Calculated properties

r²SCAN+D3(BJ) gives the (11-20) surface of ZrPd2O6 [P-31m] (5.1 Å film) a surface formation energy of 1.74 J/m2.